crystal, system, theory, remark, shortest molybdenum-molybdenum bond from adsorbate to surface [angstrom], nearest-neighbour Cl_ads–Mo_surf distance [angstrom], nearest-neighbour O_ads–Mo_surf distance [angstrom], maximum Mo-Cl bond length within the adsorbate [angstrom], maximum Mo-O bond length within the adsorbate [angstrom]
MoO2Cl2 adsorbed on the Mo(110) surface precovered with 5.3 × 10^14 H atoms/cm², 1.12 nm² of surface per periodic cell, rev-vdW-DF2, it may split as it lands, 2.29, 2.58, 2.06, 2.60, 2.14